Simulation summary

We ran PBEsol ΔSCF on r²SCAN+rVV10 geometries on a surface Hf atom (bonded to 6 O, and to O of the adsorbate; 1.1 Å below the adsorbate-free surface's top heavy atom) beside the adsorbed product of the step O-H* + Ti(OiPr)4 → O-Ti(OiPr)3* + iPrOH on hydroxylated (001) surface of monoclinic HfO2 with 7.6 bridging OH groups per nm² (adsorbed at a surface density of 0.95 × 10¹⁴ per cm²) (remark: its lab check passed, but had no case like this; its calibration, in a metal, may not carry over; the product may have lower forms; less sure for a transition metal in a compound) and found that its core-level Hf 4f7/2 binding energy (from the vacuum level of the adsorbate-free surface, calibrated to one measured line) is 20.87 eV.